First-principles data

- Hg2 K1 (Imma, orthorhombic): GGA-PBEsol net magnetic moment 0.00 μB per atom
- As1 Li2 Pd1 (F-43m, cubic): r²SCAN net magnetic moment 0.00 μB per atom
- Nb1 W2 (I4/mmm, tetragonal): r²SCAN net magnetic moment 0.00 μB per atom
- Cs6 Pd1 Rb2 (Fm-3m, cubic): r2SCAN+rVV10 net magnetic moment 0.00 μB per atom
- 2H delafossite AuAlO2: r²SCAN net magnetic moment 0.00 μB per atom
- VNiGa (F-43m): r²SCAN net magnetic moment 0.00 μB per atom
- Cu3 Ga3 Mo1 (R-3m, rhombohedral): r²SCAN net magnetic moment 0.00 μB per atom
- B4 Na1 Sc1 (P6/mmm, hexagonal): r²SCAN net magnetic moment 0.00 μB per atom
- Ca1 Co6 O12 (P-1, triclinic): r2SCAN+U net magnetic moment 0.00 μB per atom
- Cs3 Cu1 Si4 (Pmmn, orthorhombic): HSE net magnetic moment 0.00 μB per atom
- BaGa2O4 (P21): r²SCAN net magnetic moment 0.00 μB per atom
- O3 Rb2 Sn2 (I213, cubic): r²SCAN net magnetic moment 0.00 μB per atom
- Co2 N1 P1 V3 (P3m1, trigonal): r²SCAN (remark: the magnetic order is undecided) net magnetic moment 0.55 μB per atom
- Bi1 S1 Y2 (R-3m, rhombohedral): r²SCAN net magnetic moment 0.00 μB per atom
- Bi3Os2ReO11 (Pnnn): r²SCAN net magnetic moment 0.00 μB per atom
- Ga6 La4 O15 (Ima2, orthorhombic): r²SCAN net magnetic moment 0.00 μB per atom
- WMoSi (P-62m): r²SCAN net magnetic moment 0.00 μB per atom
- PbBiMnO4 (P21): r2SCAN+U net magnetic moment 0.57 μB per atom
- Al1 Be2 F14 H4 In1 N1 Na2 Tl3 (P1, triclinic): r²SCAN net magnetic moment 0.00 μB per atom
- As5 Hf1 Ta4 (I41md, tetragonal): r2SCAN+rVV10 net magnetic moment 0.00 μB per atom
- CuSO4 (Pnma): r2SCAN+U net magnetic moment 0.00 μB per atom
- Ac4 As1 S3 (I4/mmm, tetragonal): r²SCAN net magnetic moment 0.00 μB per atom
- N1 Re2 W1 (P-3m1, trigonal): r²SCAN net magnetic moment 0.00 μB per atom
- PbFCl-type CaBrF (P4/nmm): r2SCAN+rVV10 net magnetic moment 0.00 μB per atom